a 5-atom Re cluster on α-cristobalite SiO2(101) with 4.9 single silanols per nm², lowest heaped or upright form
functional: r²SCAN+rVV10
remark: may include a change of the surface itself
minimum Re–Re distance within the cluster: 2.28 Å
minimum distance to surface O atoms: 2.20 Å
net atomic charge summed over the cluster, Bader method: 0.09 e
Σm_Hirshfeld over the cluster atoms (spin only): 2.9 μ_B
E_adh (vs. isolated cluster at its as-adsorbed geometry, positive if bound): 2.57 eV

isolated Ag adatom on Ir(111) under 3% biaxial compressive strain
functional: r²SCAN+rVV10
distance to the closest Ir atom at the transition state for the easiest surface hop: 2.66 Å
zTS − z_top(clean) for the lowest-barrier hop: 2.29 Å
Bader charge at the saddle point for the most favorable hop: 0.28 e
magnitude of the Hirshfeld atomic spin population N↑ − N↓ of the adatom at the easiest hop's saddle point: 0.00 μ_B

β-Si3N4(0001) with 6.0 NH2 and 6.0 NH per nm², band of the rock of NH2 bonded to Hf (one mode per cell) at the reacting site before the step N-HfCl(NH2)2* + NH3 → N-Hf(NH2)3* + HCl (earlier: HfCl4 binds at N-H and loses Cl as HCl, then NH3 replaces the grafted group's Cl with NH2, releasing HCl (twice)), 1.5 nm² cell
functional: r²SCAN+rVV10
remark: such values missed their lab check in r2SCAN+rVV10; less sure, as it couples to atoms that were held
wave number (harmonic): 640 cm-1
harmonic band position after H → D exchange: 479 cm-1

reaction Ru(PhEt)* + O* → Ru* + cyclo[C(CH2CH3)CH(O)CHCHCHCH]* on Ru(10-15), PhEt: ethylbenzene
functional: harmonic transition-state theory on optB88-vdW//rev-vdW-DF2
remark: the same calculation in rev-vdW-DF2 missed its lab check on barriers; an adsorbate's ring lies on the surface, and has nearly left its metal; the barrier may be too low, as DFT didn't follow the whole path; a much lower path may exist; only an estimate, as no saddle converged
log10 k_fwd (s⁻¹ per site, unit coverages) at 200 °C: -16.8
log10 k_fwd (s⁻¹ per site, unit coverages) at 300 °C: -11.3
log10 k_fwd (s⁻¹ per site, unit coverages) at 400 °C: -7.5

V_O with added N near the a-SiO2/a-InGaZnO4 interface, a-InGaZnO4 side of interface 2, d = 3.1 Å
functional: TASK
remark: one site in one model; a metastable level in HSE06; the glass itself may hold the carrier; includes a wider rearrangement of the stack; the same calculation in HSE06 missed its lab check
ε(+3/+2) − E_VBM, a-InGaZnO4: 0.81 eV

θ-Al2O3 (C2/m), N on O's site next to N on O's site, charge +1, spin 1/2, on the O site with 3 Al at a mean 1.79 Å and the O site with 3 Al at a mean 1.79 Å, about C2h symmetry, nucleus: O with 3 Al at 1.73 to 1.91 Å, 3.22 Å from the atom with the most spin, mean of 4 alike
functional: PBEsol on HSE06 geometries
remark: this charge is never the stable one
isotropic ¹⁷O hyperfine constant A_iso: -0.29 MHz
axial component of the ¹⁷O hyperfine tensor, (A∥ − A_iso)/2: -0.88 MHz
quadrupolar coupling constant χ of oxygen-17: 2.99 MHz
spin-up minus spin-down electron count in the atom's Voronoi cell: 0.004 electrons

combined attack of HF and H3O⁺ in water that cleaves the Ge–N bond of the oxidized germanium nitride surface model GeF3-NHGe(OH)3, 3 extra explicit H2O, [preassociated etchant] = 1 M, associative mechanism
functional: ωB97M-V/SMD//B3LYP-D4
remark: this method missed its lab check; the change with temperature is unreliable; rough, as its top isn't a saddle
Δ‡G at 80 °C (greatest increase from the reactants or any preceding local minimum): 50.5 kJ mol⁻¹
log10 of the Eyring rate constant per bond (s⁻¹) at 80 °C and 1 M preassociated etchant: 5.4

O vacancy close to the interface of a HfO2/SiO2 gate stack on Si0.75Ge0.25(001) biaxially strained to match Si, depth 2.5 Å into a-SiO2 above interface 1, the upper Si0.75Ge0.25(001) face, bonded to 2 Si
functional: HSE
remark: one site in one model; one charge is only metastable; this method missed its lab check; includes rebonding
ΔQ (+1/0): 15.4 amu^½ Å

HfO2 (Pca21), Ti on Hf's site next to a vacancy of O, charge -1, spin 1/2, on the O site with 4 Hf at a mean 2.18 Å, about C1 symmetry, nucleus: Hf with 7 O at 2.03 to 2.25 Å, 3.91 Å from the atom with the most spin
functional: PBEsol on HSE06 geometries
remark: hardly checked against measurements for such a metal; the electron may be partly the host's own; the isotropic part lacks core polarization
isotropic component of the ¹⁷⁷Hf hyperfine tensor: 6.88 MHz
axial part (A∥ − A_iso)/2 of the ¹⁷⁷Hf hyperfine tensor: 0.39 MHz

P-4m2 phase of GaAlAs2 with silicon substituted for 6.25% of its gallium atoms (6.8×10²⁰ dopants per cm³), non-SOC calculation, ordered alloy host at its undoped r2SCAN lattice constants, periodic neutral impurity array
functional: TASK on r²SCAN geometries
remark: not checked against measurements
computed band gap of the pristine host: 1.996 eV

decomposition HCOOH* → HCO* + OH* at 1.7 (Cp) nm⁻² precoverage on Rh(211), cell cross-section 1.78 nm^2
functional: RPBE//rev-vdW-DF2
remark: the search may have missed a lower arrangement of the layer; the clean surface's cell may differ in width
ΔΔE_TS (covered − clean, each vs. gas phase): 0.04 eV

HZO (No. 7), La_Zr-F_O pair, polar orthorhombic phase, Hf and Zr in alternate (001) planes, charge -1, spin 1/2, on the O site with 1 Hf and 2 Zr at a mean 2.11 Å, about C1 symmetry, nucleus: Zr with 7 O at 2.07 to 2.22 Å, 3.3 Å from the atom with the most spin
functional: r²SCAN on HSE06 geometries
remark: not checked against measurements; this charge is never the stable one; the sign means little, as η is near 1
e²qQ/h (⁹¹Zr): -11.2 MHz

the gas-phase dissociative ionization e⁻ + TiCl(NMe2)2 → TiCl(NMe2) + NMe2⁺ (rearranged) + 2 e⁻
functional: ωB97M-V//ωB97X-D3(BJ)
remark: not checked against measurements
reaction threshold energy from thermochemistry at 0 K: 9.22 eV

clean β-Ga2O3(010) slab, ordered monolayer of the thiol C18H38S (R-SH → RS* + H*, R = octadecyl, H* on a surface anion)
functional: optB88-vdW on rev-vdW-DF2 geometries
remark: this kind of calculation missed its lab check; at one density or more, includes a rearrangement of the surface
optimal packing density among 1.46, 2.91 and 4.37 (lowest energy per molecule): 1.46 molecules/nm²

the reaction Ni(acac)2* → Ni(CH3C(O)CC(CH3)O)(acac)* + H* on Al/Ni-terminated NiAl(110) precovered with 3.0 C2H5 per nm², 1.64 nm² cell, acac: acetylacetonate
functional: rev-vdW-DF2
length of the breaking C-H bond in the transition state: 1.58 Å
ν_imag of the transition state (magnitude, slab frozen): 861 cm-1
net adsorbate charge at the transition state from Bader analysis: -1.46 e
zero-point vibrational energy correction to the forward reaction barrier: -0.13 eV

iPr-amd adsorbed on Al-terminated Ni2Al3(10-11), iPr-amd: N,N'-diisopropylacetamidinate
functional: r²SCAN+rVV10//rev-vdW-DF2
remark: the same calculation in rev-vdW-DF2 missed its lab check
ΔEf (vs. CH4(g), NH3(g), H2(g)): 5.02 eV

solid Fe(C14H16) (C14H16 has SMILES CC(CCc1ccc[cH-]1)c1ccc[cH-]1), crystalline molecular solid, P21/c symmetry, primitive-cell Z = 4
functional: rev-vdW-DF2
remark: this method missed its lab check on differences between like compounds; melting and decomposition are ignored; this method overstates metal-organics' vapor pressures, on average over tenfold; this functional's sublimation energies depend on the pseudopotentials
log10 VP (Pa, 25 °C): -0.6
log10 VP (Pa, 75 °C): 1.7
log10 VP (Pa, 125 °C): 3.5
temperature for a sublimation pressure of 1 Torr: 358 K

interfacial Ge in the Rh(111)/Al2O3(0001) coincidence interface (alpha polymorph of Al2O3, Al-terminated), solute coverage 1 atom per 0.75 nm², 3:1 coincidence cell, 30° rotation, Al2O3 strained -2.2% and -2.2%
functional: RPBE
remark: not checked against measurements; an idealized interface, with no sites tried inside the Al2O3; the cell's two interfaces act on each other across the thin layer
E_seg at the most favorable segregation site, relative to a substitutional site in bulk Rh (negative if bound): -0.30 eV

non-crystalline In-Zn oxide of metal composition In:Zn = 5:1, Zn atom (bonded to 4 O; 2.55 Å from the defect) at interstitial H (charge -1; as a hydroxyl; nearest metals Zn at 2.5 Å, Zn at 2.7 Å, In at 2.8 Å, In at 2.8 Å and In at 2.9 Å)
functional: r²SCAN
remark: such values missed their lab check; a learned potential made the glass; it may ionize in a larger cell; metals trap two of the electrons, and in HSE06 such forms are almost never as stable as charge +1
⁶⁷Zn quadrupole coupling constant (C_Q): -21.7 MHz
EFG asymmetry parameter η: 0.77

amorphous In-Ga-Zn-O (In:Ga:Zn = 1:4:1), O atom (bonded to 2 Ga and 1 Zn; 2.70 Å from the defect) at an O vacancy holding one H (charge -1; as H on metal; the missing O was bonded to 2 Ga and 1 Zn; nearest metals Ga at 1.3 Å, Ga at 1.7 Å, Zn at 2.1 Å, Ga at 3.0 Å and Ga at 3.5 Å)
functional: r²SCAN
remark: such values missed their lab check; a learned potential made the glass; metals trap two of the electrons, and in HSE06 such forms are almost never as stable as charge +1
electric quadrupole coupling constant C_Q of the O-17 nucleus: 3.44 MHz
EFG asymmetry parameter η: 0.26

MoOF4* → MoOF3* + F* on Mo(110) precovered with 10.7 H/nm², cell cross-section 1.12 nm^2
functional: harmonic transition-state theory on RPBE//rev-vdW-DF2
remark: the saddle is mainly another motion than the bond's breaking; may be too fast, as any rise to the separated fragments isn't counted
log10(kf/s⁻¹) at 200 °C: 10.2
log10(kf/s⁻¹) at 300 °C: 10.7
log10(kf/s⁻¹) at 400 °C: 11.1
log10 of the reactive sticking probability at 300 °C, assuming no blocking by the layer: 0.0

the reaction Ti(NH3)CpCl* → Ti(NH2)CpCl* + H* on N/Ti-terminated TiN(100)
functional: r²SCAN+rVV10//rev-vdW-DF2
remark: the same calculation in rev-vdW-DF2 missed its lab check
reaction barrier measured from the adsorbed reactant: 0.45 eV

non-crystalline In-Zn oxide of metal composition In:Zn = 1:2, O atom (bonded to 2 In and 2 Zn; 3.58 Å from the defect) at an O vacancy holding two H (charge +2; as one H on metal and a hydroxyl; the missing O was bonded to 1 In and 3 Zn; nearest metals Zn at 1.9 Å, Zn at 2.0 Å, In at 2.2 Å, Zn at 2.2 Å and Zn at 2.8 Å)
functional: r²SCAN
remark: not checked against measurements; a learned potential made the glass; without the cell's charged background, about 0.2 eV higher per unit of positive charge; with the core hole its sign may differ
initial-state O 1s binding energy relative to the average for oxygen in the defect-free film: 0.71 eV
O 1s binding energy shift in the initial-state approximation, relative to the same atom without the defect: -0.13 eV

4H-silicon carbide (No. 186), F_i-B_C pair, 4H polytype, charge -1, spin 1/2, on the quasi-cubic site of C, about Cs symmetry, nucleus: F with 3 Si at 1.88 to 1.93 Å and 1 B at 2.14 Å, part of the defect, 2.14 Å from the atom with the most spin
functional: DD-PBE0 on HSE06 geometries
remark: this charge is never the stable one
a_iso(¹⁹F): 359 MHz
anisotropic hf coupling A_aniso of ¹⁹F (A∥ = A_iso + 2A_aniso): 206 MHz
spin-up minus spin-down electron count in the atom's Voronoi cell: 0.105 electrons

orthorhombic Pca2_1 ZrO2:Mg (3.12% of cation sites) with compensating vacancies on 1.56% and additional uncompensated vacancies on 3.12% of the O sites, cell and ions relaxed to zero stress, single Zr31MgO61 SQS cell
functional: r²SCAN+rVV10
cell volume divided by the number of cation sites: 33.69 Å3
mean anion polar displacement (fluorite reference): 0.269 Å

monoclinic As2Se3 (P21/c), W on As's site, on the 4e site with 3 Se neighbours at a mean 2.43 Å
functional: r²SCAN+rVV10
remark: this charge state isn't settled
distance between W and its nearest neighbor Se in the -1 charge state: 2.40 Å
displacement of W from the lattice site in charge state -1: 0.91 Å

low-density non-crystalline InGaZnO4 (mass density 5.53 g/cm³), Zn atom (bonded to 4 O; 3.98 Å from the defect) at an O vacancy with one H 4.3 Å away (charge +1; as H on metal; the missing O was bonded to 3 Ga and 1 Zn; the metals nearest to the vacant site are Ga at 2.1 Å, Zn at 2.2 Å, Ga at 2.4 Å, Ga at 2.5 Å and Ga at 3.1 Å)
functional: r²SCAN
remark: such values missed their lab check; a learned potential made the glass; the structure isn't a minimum in HSE06
⁶⁷Zn quadrupole coupling constant (C_Q): -27.1 MHz
EFG asymmetry parameter η: 0.80

K-substituted Σ7 (321)[-111] symmetric tilt GB of fcc Au, 44-site bicrystal (narrowest width 5.1 Å, GBs 12 Å apart) with one K per 0.32 nm² of GB, stretched normal to the GB plane at 0 K with the lateral cell vectors frozen
functional: GGA-PBEsol
remark: not checked against measurements; a rearranged structure's, as it gave way in part first, so it may depend much on the loading steps; less sure, as a step didn't converge; usually a few % past an instability
ideal tensile strength (maximum normal stress): 7.7 GPa

amorphous In-Ga-Zn-O (In:Ga:Zn = 1:3:6), O atom (bonded to 1 In, 1 Ga and 2 Zn; 2.60 Å from the defect) at an O vacancy (charge +2; the missing O was bonded to 1 In and 3 Zn; nearest metals Zn at 2.0 Å, Zn at 2.0 Å, In at 2.4 Å, Zn at 2.5 Å and Zn at 2.9 Å)
functional: r²SCAN
remark: not checked against measurements; a learned potential made the glass; without the cell's charged background, about 0.2 eV higher per unit of positive charge; with the core hole its sign may differ
initial-state O 1s binding energy relative to the average for oxygen in the defect-free film: 0.71 eV
O 1s binding energy shift in the initial-state approximation, relative to the same atom without the defect: 0.30 eV

the aqueous equilibrium [Co(C2HO4)(H2O)5]²⁺ ⇌ [Co(C2O4)(H2O)4]⁺ + H2O + H⁺, ligand, in any protonation state: oxalate
functional: r²SCAN-D4/SMD//B3LYP-D4 with no outer waters and a literature proton hydration energy
remark: the same calculation in ωB97M-V/SMD missed its lab check; the method's mean absolute error on like measurements is 4.0 log units
dissociation constant (pKa, 25 °C): -12.0

MgZnO2 in space group Pmc2₁ doped to 1.3×10²¹ cm⁻³ with Ge on the Mg sublattice (6.25% of sites), non-SOC calculation, ordered alloy host at its undoped r2SCAN lattice constants, periodic neutral impurity array
functional: r²SCAN
remark: not checked against measurements; the valence band edge is ill-defined
shift caused by doping in the lowest of the levels split from the top of the valence band: -0.086 eV
lowest-sublevel spectral weight of the split valence band edge Ev: 63 %
Ev(doped) − Ev(undoped) for the second-lowest sublevel of the split edge: 0.197 eV
spectral weight in the next-to-lowest level arising from valence band edge splitting: 24 %

amorphous Ga-Zn oxide (Ga:Zn = 1:5), Zn atom (neighbours O at 1.92, 2.00, 2.14 and 2.41 Å; H at 1.61 Å; nearest metal Zn at 2.92 Å; 1.61 Å from the defect) at interstitial H (charge -1; as H on metal; nearest metals Zn at 1.6 Å, Zn at 1.6 Å, Zn at 2.8 Å, Zn at 2.9 Å and Zn at 3.2 Å)
functional: r²SCAN
remark: such values missed their lab check; a learned potential made the glass; usually not the lowest form at this charge; includes a lasting rearrangement of the glass
⁶⁷Zn quadrupole coupling constant (C_Q): -19.8 MHz
EFG asymmetry parameter η: 0.60